{"compound": "PdSrSi₂Ge", "space_group": "C2", "method": "MS-PBEl", "remark": "doubtful: it includes the strain energy of another functional's geometry", "energy of mixing ΔE_mix (reference states: SrPdSi₃ and SrPdGe₃, both in space group I4mm) [meV per atom]": 15.28}